| Formula | System | Functional | Remark | lg(k/s⁻¹) of the lowest-barrier H⁺ hop to a different O at 100 °C, charge state +1 | lg(k/s⁻¹) of the lowest-barrier H⁺ hop to a different O at 250 °C, charge state +1 |
|---|---|---|---|---|---|
| H interstitial in low-density amorphous InGaZnO4 (5.53 g/cm³) | site mean | HSE06 + transition-state theory with r²SCAN prefactors | a learned potential made the glass; not checked against measurements | 4.4 | 6.8 |